Computed values

Crystal  Symmetry  System  Functional  Remark  Result
NaMg4V3O12  I-42d  -  r2SCAN  signs depend on the cell's orientation  d14 (SHG) -1.08 pm/V
La2SF4  P42/mnm  -  r2SCAN  -  frequency of the strongest IR mode 197 cm-1; band strength A of the most intense IR absorption 707 km/mol; infrared intensity sum 2737 km/mol; highest polar LO phonon frequency 403 cm-1
langasite-type La3Ga5SnO14  -  -  r2SCAN  -  per cent change in a-axis length for a unit-cell volume change of 1 per cent 0.40; percent c-axis strain at 1% volumetric strain 0.21
AgMgInF6  P42nm  p-type conduction  r2SCAN + SOC  The holes are so heavy that they may hop rather than move in bands, which the calculation assumes  Seebeck coefficient α for a doping density of 1e+18/cm³ at 900 K 839 uV/K; Seebeck coefficient α for a doping density of 1e+19/cm³ at 900 K 641 uV/K; Seebeck coefficient α for a doping density of 1e+20/cm³ at 900 K 442 uV/K; Seebeck coefficient α for a doping density of 1e+21/cm³ at 900 K 239 uV/K
MgHgSn2As4  I-4  at 300 kelvin  r2SCAN+rVV10  -  cutoff frequency for 50% of the phonon heat transport 21 cm-1; cutoff frequency for 90% of the phonon heat transport 86 cm-1
BaCaZr2O6  Imm2  -  r2SCAN  has imaginary modes; without LO-TO splitting  maximum zone-center phonon frequency (no LO-TO splitting) 783 cm-1
Mg2NbMoO6  R3  at 600 kelvin  r2SCAN+U  -  median mean free path of heat-carrying phonons 20 nm; median speed of heat-carrying phonons 3.9 km/s; median heat-carrier lifetime 4.1 ps
PtP2O7  P21/c  -  r2SCAN  -  total (electronic + ionic) dielectric constant 6.2
VMo3Se8  P-6m2  at 600 kelvin  r2SCAN+rVV10  -  κL ∥ a (within one 100 nm grain) 13 W/(m K); intragranular κ_lat along the b axis (grain size 100 nm) 13 W/(m K); lattice thermal conductivity along the c axis within a single 100 nm grain 0.35 W/(m K)
Zn2PdO4  P4122  at 300 kelvin  r2SCAN  -  cutoff frequency for 50% of the phonon heat transport in 100 nm grains 73 cm-1; cutoff frequency for 90% of the phonon heat transport in 100 nm grains 143 cm-1
VO2(M2)  C2/m  oxygen 1s core state, reference: IrO2, in space group 136  r2SCAN  -  core-level binding energy referenced to the Fermi level 528.87 eV; ΔBE -1.13 eV; ΔBE (initial-state contribution) -1.42 eV; final-state contribution to the core-level shift 0.29 eV
Heusler Ni2NbGa  Fm-3m  -  r2SCAN  -  frequency-pressure slope of the highest phonon mode 2.1 cm-1/GPa; Grueneisen coefficient of the highest-lying vibrational mode 2.08; minimum Grüneisen coefficient of vibrational modes with wavenumbers of at least 50 cm-1 2.08; volumetric elastic modulus 202 GPa